First-principles data

## Hf6Zr2C4N in C2/m
HISS results
energy of mixing from Hf8C4N and Zr8C4N in the R-3m structure: -1.739 meV/atom